{"compound": "Sb2Te2SeS", "space_group": "P-1, triclinic", "method": "r2SCAN meta-GGA", "remark": "doubtful: this method may have relaxed the cell to another structure than the given one", "harmonic average of the effective mass of holes over crystal directions [m₀]": 0.685, "Hill shear modulus [GPa]": 5.79, "VRH Young's modulus [GPa]": 14.80, "highest phonon frequency at q = 0 for the cell used in the calculation [cm^-1]": 341.0}
{"compound": "CdZnSb2Te4Cl2", "space_group": "C2/m, monoclinic", "method": "r2SCAN meta-GGA", "harmonic average of the effective mass of holes over crystal directions [m₀]": 0.645}
{"compound": "Mg2Cu4SiGeSe8", "space_group": "Amm2, orthorhombic", "method": "r2SCAN meta-GGA", "harmonic average of the effective mass of holes over crystal directions [m₀]": 0.348}
{"compound": "Na2RbAsO4", "space_group": "I222, orthorhombic", "method": "GGA-PBEsol", "remark": "doubtful", "harmonic average of the effective mass of holes over crystal directions [m₀]": 3.229}
{"compound": "BeCs4As2", "space_group": "R-3m, rhombohedral", "method": "vdW-DF3-opt1", "harmonic average of the effective mass of holes over crystal directions [m₀]": 1.060}
{"compound": "MgBrAt", "space_group": "C2/m, monoclinic", "system": "freestanding sheet, layer count 2", "method": "r2SCAN+D4+SOC", "harmonic average of the effective mass of holes over crystal directions [m₀]": 0.479}
{"compound": "Ag4AlGa3S8", "space_group": "C2", "method": "r2SCAN meta-GGA", "harmonic average of the effective mass of holes over crystal directions [m₀]": 0.626, "mixing energy relative to AgGaS2 and AgAlS2 in the I-42d structure [meV atom⁻¹]": 0.702}
{"compound": "ScGeBiTe4", "space_group": "R3m, rhombohedral", "method": "vdW-DF2", "harmonic average of the effective mass of holes over crystal directions [m₀]": 0.195}
{"compound": "HgCdGeTe4", "space_group": "C2, monoclinic", "method": "AM05", "remark": "doubtful", "harmonic average of the effective mass of holes over crystal directions [m₀]": 0.222}
{"compound": "CoCl3 (cobalt trichloride)", "space_group": "C2/m, monoclinic", "method": "GLLB-SC", "remark": "doubtful", "harmonic average of the effective mass of holes over crystal directions [m₀]": 3.334}
{"compound": "rosiaite-type calcium metaantimonate", "method": "GGA-PBEsol", "harmonic average of the effective mass of holes over crystal directions [m₀]": 3.231}
{"compound": "ordered In0.5Ga0.5Se", "space_group": "C2/m, monoclinic", "system": "freestanding sheet, 1L", "method": "PBEsol+D3", "remark": "doubtful", "harmonic average of the effective mass of holes over crystal directions [m₀]": 3.768}